Simulation summary

Li4AgInSn2 (space group R-3m) by PET-OMat-S (machine-learned potential) (remark: without LO-TO splitting) -> maximum zone-center phonon frequency (no LO-TO splitting) 329 cm-1